Computed values

[DFT (r2SCAN)] cubic Hf1 Ir2 Mg1 (Fm-3m, No. 225): real part of the relative permittivity at 633 nm = -11, Im(ε) at 633 nm = 16
[DFT (r2SCAN)] rhombohedral Hf2 N1 (R-3m, No. 166): real part of the relative permittivity at 633 nm = -0.63, Im(ε) at 633 nm = 20
[DFT (r2SCAN)] orthorhombic Ca3 Mg2 Zn9 (Immm, No. 71): real part of the relative permittivity at 633 nm = -15, Im(ε) at 633 nm = 21
[DFT (r2SCAN)] tetragonal Cu1 Mg2 Pd1 (P4/mmm, No. 123): real part of the relative permittivity at 633 nm = -12, Im(ε) at 633 nm = 7.3
[DFT (r2SCAN)] hexagonal Ag2 Au3 Sr1 (P6/mmm, No. 191): real part of the relative permittivity at 633 nm = -13, Im(ε) at 633 nm = 7.4
[DFT (r2SCAN)] monoclinic C4 Hf5 O1 (C2/m, No. 12): real part of the relative permittivity at 633 nm = 1.7, Im(ε) at 633 nm = 7.0
[DFT (r2SCAN)] tetragonal Cu3 Pt1 Ti8 (P4/mmm, No. 123): real part of the relative permittivity at 633 nm = -1.4, Im(ε) at 633 nm = 31
[r2SCAN+rVV10] trigonal Ga1 Pt2 Se3 (P-3m1, No. 164): real part of the relative permittivity at 633 nm = 4.2, Im(ε) at 633 nm = 21
[DFT (r2SCAN)] La3Mg4Ni4 (Immm): real part of the relative permittivity at 633 nm = -7.2, Im(ε) at 633 nm = 20
[DFT (r2SCAN)] monoclinic Ag6 Pd5 (C2/m, No. 12): real part of the relative permittivity at 633 nm = -6.0, Im(ε) at 633 nm = 16
[DFT (r2SCAN)] tetragonal Cu1 Ge2 Rh1 Sr1 (I-4m2, No. 119): real part of the relative permittivity at 633 nm = -1.6, Im(ε) at 633 nm = 5.6
[DFT (r2SCAN)] tetragonal Au2 Ba1 Ga1 Sn1 (P4/nmm, No. 129): real part of the relative permittivity at 633 nm = -8.7, Im(ε) at 633 nm = 19
[DFT (r2SCAN)] orthorhombic Ca1 Cu1 Sn3 (Cmmm, No. 65): real part of the relative permittivity at 633 nm = -1.6, Im(ε) at 633 nm = 23
[DFT (r2SCAN)] orthorhombic Cu1 Ga3 Sr4 (Pmm2, No. 25): real part of the relative permittivity at 633 nm = -3.6, Im(ε) at 633 nm = 10
[DFT (r2SCAN)] ScRhPdBi (F-43m): real part of the relative permittivity at 633 nm = 3.7, Im(ε) at 633 nm = 13
[DFT (r2SCAN)] orthorhombic Cd1 In1 Li6 (Amm2, No. 38): real part of the relative permittivity at 633 nm = -10, Im(ε) at 633 nm = 13
[DFT (r2SCAN)] Mg3NiSi3 (C2/m): real part of the relative permittivity at 633 nm = 8.0, Im(ε) at 633 nm = 16
[DFT (r2SCAN)] hexagonal Ag1 Sn1 Tb1 (P6₃mc, No. 186): real part of the relative permittivity at 633 nm = 11, Im(ε) at 633 nm = 34
[DFT (r2SCAN)] hexagonal Au2 Ga3 Mg3 Rh1 (P-62m, No. 189): real part of the relative permittivity at 633 nm = -16, Im(ε) at 633 nm = 20
[DFT (r2SCAN)] HfTiMnIr (F-43m): real part of the relative permittivity at 633 nm = 15, Im(ε) at 633 nm = 32
[DFT (r2SCAN)] orthorhombic Pt2 Si3 Y2 (Cmcm, No. 63): real part of the relative permittivity at 633 nm = 6.4, Im(ε) at 633 nm = 19
[DFT (r2SCAN)] orthorhombic Co1 Cr1 Ir1 Mo1 (Pmmm, No. 47): real part of the relative permittivity at 633 nm = 2.6, Im(ε) at 633 nm = 43
[DFT (r2SCAN)] cubic Al1 Pd1 V6 (Pm-3, No. 200): real part of the relative permittivity at 633 nm = -6.9, Im(ε) at 633 nm = 32
[DFT (r2SCAN)] tetragonal Al1 Pt2 Sr1 Ti1 (I-4m2, No. 119): real part of the relative permittivity at 633 nm = 3.6, Im(ε) at 633 nm = 17